Simulation summary

According to r²SCAN, the recoil ejection of S from the surface of pristine Mo(110) after an uptake of 3.6 S atoms nm⁻² (momentum imparted along the outward normal to the topmost atom, S, held to the surface by 4 S-Mo bonds, 0.84 nm² surface cell at 0 K) has a mean length of its S-Mo bonds to the surface before the kick of 2.59 Å, a Bader partial charge on the recoil sulfur atom before it is kicked of -0.83 e and a mean Bader charge ⟨q_Mo⟩ of its bonding partners before the recoil of 0.14 e.